compound	space group	case	method	calculated band gap [eV]
Cs₃TaO₂S₂	Imm2, orthorhombic	at 0.5 GPa	TASK	5.00
Ta₂Ti₂VN₅ (tantalum titanium vanadium nitride)	P6̄m2, hexagonal	-	SCAN	0.00
LaScS₂ (lanthanum scandium sulfide)	R3̄m, rhombohedral	on the lattice of LaYS2	HSE06 hybrid DFT	0.00
YSc₃S₆ (yttrium scandium sulfide)	Cm, monoclinic	-	HSE06+D3(BJ)	2.36